Calculations on La_Hf–V_O complex at the 180° (010) domain wall in orthorhombic Pca2_1 HfO$_{2}$ (Pbca-like wall with tetragonal mode reversed and polar layers in registry, q = +1, defect pair at (0, 0, 0) and (0.25, -0.25, 0.25) in the nonpolar parent cell, 3-fold coordinated O site, one pair per 53 Å² of wall, wall motion with O passing through the cation plane) with r²SCAN on r²SCAN+rVV10 geometries (remark: not checked against measurements) yield a domain-wall motion barrier without the defect, for the same wall area of 0.856 eV.
With r²SCAN on r²SCAN+rVV10 geometries, we obtain for substitutional Ta_Hf defect at the (010) 180° domain wall of Pca2_1 HfO$_{2}$ (tetragonal order reversed and polar layers in registry across the DW (local Pbca structure), defect charge +1, site (0, 0, 0) of the nonpolar reference cell, 1 defect/53 Å² of DW, DW propagation by O displacement across the cation plane) (remark: not checked against measurements) a domain-wall motion barrier without the defect, for the same wall area of 0.856 eV.
With PBEsol on r²SCAN+rVV10 geometries, we obtain for Al_Hf–V_O complex at the 180° (010) domain wall in orthorhombic Pca2_1 Hf$_{0.5}$Zr$_{0.5}$O$_{2}$ (cations ordered in alternating (001) layers, Pbca-type wall reversing the tetragonal pattern but keeping polar-layer registry, q = +1 complex involving a 3-coordinate O site, at (0, 0, 0) and (0.25, -0.25, -0.25) in the paraelectric parent cell, one per 53 Å² of wall, switching path with O going through the cation plane) (remark: not checked against measurements) a domain-wall motion barrier without the defect, for the same wall area of 0.729 eV.
With LDA on r²SCAN+rVV10 geometries, we obtain for O_N at the 180° domain wall parallel to (10$\bar{1}$0) in hexagonal wurtzite AlN (inversion boundary IDB* with zigzag structure, defect with q = +1, periodic wall area 185 Å² per defect, wall moved without bending) (remark: not checked against measurements) a domain-wall motion barrier without the defect, for the same wall area of 5.791 eV.
Calculations on V_O point defect at the 180° DW on (100) in o-Hf$_{0.5}$Zr$_{0.5}$O$_{2}$ (Pca2_1) (with the tetragonal pattern reversed and the polar layers in register, cations ordered in planes that alternate along c, charge +2, defect at (0.25, 0.25, 0.25) of the non-polar parent's cell, 4-fold O site, one defect per 51 Å² of wall, wall moving with oxygen crossing the cation plane) with r²SCAN+rVV10 (remark: not checked against measurements) yield a domain-wall motion barrier without the defect, for the same wall area of 0.112 eV.
With r²SCAN+rVV10, we obtain for S_N at the 180° domain wall parallel to (11$\bar{2}$0) in hexagonal wurtzite AlN (armchair inversion domain boundary, defect charge state +1, one defect per 107 Å² of wall area, wall kept planar as it moves) (remark: not checked against measurements) a domain-wall motion barrier without the defect, for the same wall area of 2.042 eV.
With LDA on r²SCAN+rVV10 geometries, we obtain for t-PbTiO$_{3}$ with V_Pb at the 180° DW on (100) (strained to match SrTiO$_{3}$ in a and b, defect carrying charge -2 at (0, 0, 0) in units of the non-polar parent's lattice vectors, sheet density of one defect per 65 Å² of wall, wall translated with a flat profile) (remark: not checked against measurements; may not be converged with the cell's length) a domain-wall motion barrier without the defect, for the same wall area of 0.360 eV.
With PBEsol on r²SCAN+rVV10 geometries, we obtain for substitutional Al_Hf defect at the (100) 180° domain wall of Pca2_1 HfO$_{2}$ (with the tetragonal pattern reversed and the polar layers in register, charge -1, defect at (0, 0, 0) of the non-polar parent's cell, one defect per 51 Å² of wall, wall moving with oxygen crossing the cation plane) (remark: not checked against measurements) a domain-wall motion barrier without the defect, for the same wall area of 0.103 eV.